First-principles data

When a neutral Cs vacancy defect (VCs) in Cs₂LiIrC₆N₆ (Fm-3m) (32-atom cell) is calculated with hybrid DFT (HSE06), the calculated largest gap near EF is 6.663 eV, the calculated highest occupied to lowest unoccupied eigenvalue gap is 0.000 eV, the total magnetization of the cell is 1 Bohr magnetons and the largest local spin magnetic moment μ_spin is 0.266 Bohr magnetons.
When P replacing S (PS) in beta-sodium disulfide (under +1% of biaxial strain in the (0001) plane, 1 in 16) is calculated with DFT-PBEsol, the calculated largest gap near EF is 0.658 eV and the calculated highest occupied to lowest unoccupied eigenvalue gap is 0.000 eV.
We ran DFT (LDA) on ordered Zr₀.₅Ti₀.₅SiO₄ (Pm) and found that its calculated largest gap near EF is 4.178 eV and its calculated highest occupied to lowest unoccupied eigenvalue gap is 4.178 eV.
When a neutral F vacancy defect (VF) in rutile-type nickel fluoride (24-atom cell) is calculated with DFT-PBEsol, the calculated largest gap near EF is 0.360 eV and the calculated highest occupied to lowest unoccupied eigenvalue gap is 0.000 eV. As measured, undoped NiF2 (P42/mnm) has a band gap of 9.0 eV.
We ran HSE06@PBE on gray selenium (Se) and found that its calculated largest gap near EF is 0.764 eV and its calculated highest occupied to lowest unoccupied eigenvalue gap is 0.764 eV. In the lab, it shows a band gap of 1.8 eV (0 K).
When Y₂HfSiO₇ (Cm) is calculated with DFT-PBEsol, the calculated largest gap near EF is 4.649 eV and the calculated highest occupied to lowest unoccupied eigenvalue gap is 4.649 eV.
We ran DFT-PBE on S replacing Br (SBr) (site 2 of 2) in Li₃Cl₂Br (P3m1) (1 in 8) and found that its calculated largest gap near EF is 4.174 eV and its calculated highest occupied to lowest unoccupied eigenvalue gap is 0.000 eV.
We ran PBE+D3 on Be4TeO7 (F-43m) and found that its calculated largest gap near EF is 2.424 eV and its calculated highest occupied to lowest unoccupied eigenvalue gap is 1.161 eV.